First-principles data

formula & space group & theory & result \\
\hline
B$_{5}$F$_{3}$O$_{7}$Sn & Cmc2$_{1}$, #36 & r²SCAN & electronic permittivity 2.75; refractive index 1.66; birefringence 0.141; reflectance below the gap 0.061; electronic polarisability 15.4 Å³ per formula unit; highest polar longitudinal frequency 1484 cm-1 \\
MgInGaTe4 & I-4 & r2SCAN with spin–orbit coupling & undoped carriers of each sign (900 K) 9.1e+15 per cm³ \\